Compound, Symmetry, Case, Theory, Remark, Highest optical phonon frequency at Γ [1/cm], expt.
GaSc2Y2N5, #139, -, PET-OMAD-S (machine-learned potential), without LO-TO splitting, 760, -
CrFeB7C, #6, -, MACE-MPA-0 (machine-learned potential), without LO-TO splitting, 779, -
Ni2PdRuGe4, #6, -, SevenNet-0 (machine-learned potential), without LO-TO splitting, 260, -
half-Heusler PtTiGe, #216, uniaxial [001] strain of +0.8%, PET-OMAD-S (machine-learned potential), without LO-TO splitting, 244, -
Zn2AsBr, #160, uniaxial [11-20] strain of +2.25%, LDA, without LO-TO splitting, 275, -
Hf3SnPb2O9, #123, -, SevenNet-l3i5 (machine-learned potential), without LO-TO splitting, 715, -
PbSi3C4, #156, uniaxial [11-20] strain of +1.5%, GFN1-xTB (tight binding), without LO-TO splitting, 853, -
yttrium niobate (YNbO4), #115, -, r2SCAN, without LO-TO splitting, 658, "YNbO4 (M fergusonite (monoclinic), C2/c): highest zone-centre phonon = 832 cm⁻¹ (Raman-active modes only, Raman spectroscopy)"
VCaSrO4, #107, -, MACE-MPA-0 (machine-learned potential), without LO-TO splitting, 529, -
MoNbMn2O8, #6, -, PET-OMat-S (machine-learned potential), without LO-TO splitting, 738, -
AgLaOSe, #156, -, MACE-MPA-0 (machine-learned potential), doubtful; without LO-TO splitting, 238, -
AlYN2, #166, -, rev-vdW-DF2, without LO-TO splitting, 621, -